First-principles data

Task: estimate the PBEsol result for a (010) slab of BiS6Sc3 (P21/m) (film thickness 5.6 Å).
Answer: VBM depth below vacuum 6.16 eV

Q: What does r2SCAN give for the (010) surface of Ba2RuO2Se2 (C2/m) (8.0 Å film)?
A: The VBM depth below vacuum is 3.26 eV.

Task: estimate the HSE12 result for a (001) slab of AgBO2 (C2/c) (film thickness 7.6 Å).
Answer: VBM depth below vacuum 7.66 eV

Q: What does rMS-RPBEl give for a (10-11) slab of OSr (P63/mmc) (film thickness 14.9 Å)?
A: The VBM depth below vacuum is 4.19 eV.

Q: What does HSE06 give for a (311) slab of S2Th (Fm-3m) (film thickness 11.9 Å)?
A: The VBM depth below vacuum is 6.03 eV.

Q: What does TPSS give for a (010) slab of PbSSeSn (P21/m) (film thickness 8.4 Å)?
A: The VBM depth below vacuum is 4.69 eV.

Q: What does HSE03 give for a sheet of Hf5SSe8Te (Cm) (2 layers)?
A: The VBM depth below vacuum is 5.84 eV.

Task: estimate the PBEsol result for a (001) slab of OPoSr2 (P4/nmm) (film thickness 9.5 Å).
Answer: VBM depth below vacuum 4.28 eV

Task: estimate the r2SCAN result for the (110) surface of NpCl4 (I41/amd) (14.5 Å film).
Answer: VBM depth below vacuum 7.58 eV

Q: What does rev-vdW-DF2 give for the (110) surface of Pb4SnSSe4 (C2/m) (8.1 Å film)?
A: The VBM depth below vacuum is 4.87 eV.

Task: estimate the sX-LDA result for the (010) surface of MgHgS2 (Cm) (4.1 Å film).
Answer: VBM depth below vacuum 6.82 eV

Task: estimate the LDA result for a 2D sheet of MoSTe (Imm2) (layer count 2).
Answer: VBM depth below vacuum 5.19 eV